DFT results

[r2SCAN] hafnium zirconium titanium nitride (HfZrTiN3) (space group Imm2), neutral Ti_Hf defect, 30 atoms per supercell, pure elements as reference (remark: doubtful): E_form = 0.04 eV
[r2SCAN] vacancy-ordered double perovskite Rb2TeBr6, neutral Va_Br defect, 36 atoms per supercell, pure elements as reference: E_form = 1.66 eV
[SevenNet-0+D3(BJ) (machine-learned potential)] Sb2Te3 (space group R-3m), neutral H_i defect, 35-atom supercell, Sb-rich conditions: E_form = 0.95 eV
[LDA] intermetallic LiIn (space group Pm-3m), neutral N_i defect, 32-atom supercell, Li-rich conditions (remark: doubtful: it includes the strain energy of another functional's geometry): E_form = 0.10 eV
[PBEsol] ordered Ga0.5Al0.5N (space group Cm), neutral Va_N defect (site 4 of 6), 24 atoms per supercell, pure elements as reference: E_form = 4.55 eV
[PW91] tin oxide (SnO2) (space group Pbca), neutral Sn_i defect, 48-atom supercell, Sn-rich conditions (remark: doubtful: it includes the strain energy of another functional's geometry): E_form = 5.18 eV
[r²SCAN+rVV10] W4SeTe7 (space group P3m1), neutral Se-on-Te antisite (site 6 of 7), 36-atom cell, from the pure elements (remark: doubtful: it includes the strain energy of another functional's geometry): E_form = -0.62 eV
[SCAN] CsCl-type HgLi, neutral H_i defect, 32-atom supercell, Li-rich conditions (remark: doubtful: it includes the strain energy of another functional's geometry): E_form = 0.51 eV
[r2SCAN] ordered Zr0.5Ti0.5H2 (space group C2/m), neutral C_i defect, 24 atoms per supercell, pure elements as reference: E_form = 1.64 eV
[MACE-MPA-0 (machine-learned potential)] In6N5P (space group P3m1), neutral Va_N defect (site 3 of 5), 36 atoms per supercell, pure elements as reference: E_form = 0.78 eV
[r2SCAN] Ga5P3AsSb (space group Cm), neutral P vacancy (site 3 of 3), 30-atom cell, from the pure elements: E_form = 3.58 eV
[PET-OMat-S (machine-learned potential)] Cu2GaInO4 (space group P-3m1), neutral In vacancy, 32-atom cell, from the pure elements: E_form = 5.46 eV